Formula & Symmetry & System & Functional & Remark & Calculated energy gap [eV] & experiment \\
\hline
orthorhombic rhodium aluminide & #67 & - & HSE06 hybrid DFT & - & 0.00 & - \\
orthorhombic Ir₂RhAl₃ & #65 & +2% biaxial strain in the (001) plane & r2SCAN meta-GGA & - & 0.00 & - \\
trigonal LiIrTe₂ & #164 & +6.75% shear strain between [11-20] and [1-100] & BEEF-vdW & - & 0.00 & - \\
CuAu-ordered copper indium sulfide & #115 & -1.5% biaxial strain in the (110) plane & r2SCAN meta-GGA & - & 0.31 & unstrained CuInS2 (chalcopyrite, I-42d): band gap 1.53 eV (300 K) \\
GeSi7 & Cm & -2.4% biaxial strain in the (001) plane & r2SCAN meta-GGA & - & 0.45 & - \\
trigonal TiNbNi₂Zn₂ & #164 & - & r²SCAN+SOC & - & 0.00 & - \\
zircon-type lutetium phosphate & #141 & +1.5% uniaxial strain along [001] & r2SCAN meta-GGA & - & 6.78 & unstrained LuPO4 (I41/amd): band gap 8.27 eV (approximate value) \\
orthorhombic BaHN & #62 & - & HSE06 hybrid DFT & - & 2.47 & - \\
Li2GeS3 & Imm2 & - & DFT (PBEsol) & - & 1.27 & - \\
monoclinic Pd₂InF₈ & #12 & +0.5% uniaxial strain along [010] & r2SCAN meta-GGA & - & 0.00 & - \\
Ac4Se3STe2 & Cm & +1% uniaxial strain along [010], other dimensions held & DD-RSH-CAM & - & 2.84 & - \\
W4S3Se5 & P3m1 & - & GFN1-xTB (tight binding) & doubtful: it relaxed to a cell whose proportions differ from the given one's by over 8% & 0.62 & - \\
trigonal MgBe₂F₆ & #162 & - & HSE06 hybrid DFT & - & 10.94 & - \\
monoclinic CuInSO & #12 & - & TM & - & 0.61 & - \\
tetragonal Rb₂SrCdAs₂ & #115 & - & DFT-LDA & - & 0.57 & - \\
NaH & P63/mmc & - & HSE06 hybrid DFT & - & 3.42 & - \\